Simulation summary

Q: What does r2SCAN+rVV10 give for a single W adatom on Cu(111) with Al in a quarter of its top layer (remark: functionals disagree on its spin; the added element's arrangement is assumed)?
A: The energy change on exchange with a surface atom is -1.972 eV.

Task: estimate the r2SCAN+rVV10 result for a single W adatom on Mo(110) with Ir in a quarter of its top layer (remark: the added element's arrangement is assumed).
Answer: energy change on exchange with a surface atom -0.948 eV